DFT results

Zr4CN3 (P4/mmm), (110) surface, 9.2 Å film; PET-OMat-S (machine-learned potential); surface energy 1.2 J/m²
TiNb₂Co₈Al (Fmm2); SOGGA (remark: doubtful: it includes the strain energy of another functional's geometry); formation energy -0.3 eV per atom
VPt₂S₄Te₂ (P1̄), neutral Pt vacancy, 36-atom simulation cell; r2SCAN+D3(BJ); density of states within about 0.4 eV of the Fermi level 0.353 states/eV per atom; largest spin moment on one atom 1.374 μB
CdGa₂Se₂Te₂ (C2), As dopant on a Te site, substitution level 1/10; PBEsol; net spin moment of the cell 0.926 μB; largest spin moment on one atom 0.251 μB
ScGeTe₃ (P2₁/m); HSE06; calculated band gap 0.0 eV
HfTiSnSe₃S₃ (Cm); rev-vdW-DF2; formation energy -1.0 eV per atom
Ta₂Pd₃ (I4/mmm); HSEsol; density of states within about 0.2 eV of the Fermi level 0.460 states/eV per atom
Ta₃AsP₂ (P6̄m2), Bi dopant on a P site, substitution level 1/8; PBEsol; substitution energy 4.3 eV